{"compound": "GaS", "space_group": "C2/m", "system": "sheet, 2 layers", "method": "rVV10", "cleavage energy [J/m2]": 0.35}
{"compound": "monoclinic Hf2Zr2TiSe10", "space_group": "Cm", "system": "2D sheet, 1-layer slab", "method": "r2SCAN+D3(BJ)", "cleavage energy [J/m2]": 0.36}
{"compound": "WMoS2Te2", "space_group": "Pm", "system": "sheet, 1 layer", "method": "r2SCAN+rVV10", "cleavage energy [J/m2]": 0.19}
{"compound": "monoclinic InSbS2Se", "space_group": "P21/m", "system": "2D sheet, 1-layer slab", "method": "PET-MAD-S 1.6+D3(BJ) (machine-learned potential)", "cleavage energy [J/m2]": 0.53}